Calculated properties

substrate-free Hf<sub>0.5</sub>Zr<sub>0.5</sub>O<sub>2</sub> film 6 cation layers thick, cut parallel to the (010) plane of the monoclinic P21/c crystal, alternating Hf and Zr planes, +3% biaxial strain, clean surfaces by r²SCAN+rVV10 (remark: not checked against measurements) -> mean bond length in cation layer 1 (counted from the face with the higher vacuum level) 2.108 Å, mean bond length in cation layer 2 (counted from the face with the higher vacuum level) 2.151 Å, mean bond length in cation layer 3 (counted from the face with the higher vacuum level) 2.147 Å, mean bond length in cation layer 4 (counted from the face with the higher vacuum level) 2.144 Å, mean bond length in cation layer 5 (counted from the face with the higher vacuum level) 2.153 Å, mean bond length in cation layer 6 (counted from the face with the higher vacuum level) 2.112 Å
free-standing (011) slab of polar orthorhombic (Pca21) ZrO<sub>2</sub> with 8 cation layers, polar direction c, O exchanged for NH at a coverage of 1 per 38 Å² per face, face signs follow the as-cut polarization by r²SCAN+rVV10 (remark: not checked against measurements; the film left that phase as it relaxed, and what it became depends on the search) -> mean bond length in cation layer 1 (counted from the polarization's positive face) 2.128 Å, mean bond length in cation layer 2 (counted from the polarization's positive face) 2.152 Å, mean bond length in cation layer 3 (counted from the polarization's positive face) 2.126 Å, mean bond length in cation layer 4 (counted from the polarization's positive face) 2.132 Å, mean bond length in cation layer 5 (counted from the polarization's positive face) 2.132 Å, mean bond length in cation layer 6 (counted from the polarization's positive face) 2.126 Å
a free-standing (100) film of 6 cation layers cut from anatase (I41/amd) TiO2, bare by r²SCAN+rVV10 (remark: not checked against measurements) -> mean bond length in cation layer 1 (counted from the surface, mean of both faces) 1.881 Å, mean bond length in cation layer 2 (counted from the surface, mean of both faces) 1.948 Å, mean bond length in cation layer 3 (counted from the surface, mean of both faces) 1.940 Å
free-standing slab model of the (011) surface of polar orthorhombic Pmn2_1 HfO<sub>2</sub> containing 8 cation layers, indices referred to a 3.4 × 5.1 × 3.8 Å cell, clean surfaces, faces labeled by the as-cut polarization by r²SCAN+rVV10 (remark: not checked against measurements; the film left that phase as it relaxed, and what it became depends on the search; the phase may yet survive in DFT; a lower form may have been missed) -> mean bond length in cation layer 1 (counted from the polarization's positive face) 2.104 Å, mean bond length in cation layer 2 (counted from the polarization's positive face) 2.122 Å, mean bond length in cation layer 3 (counted from the polarization's positive face) 2.121 Å, mean bond length in cation layer 4 (counted from the polarization's positive face) 2.122 Å, mean bond length in cation layer 5 (counted from the polarization's positive face) 2.122 Å, mean bond length in cation layer 6 (counted from the polarization's positive face) 2.121 Å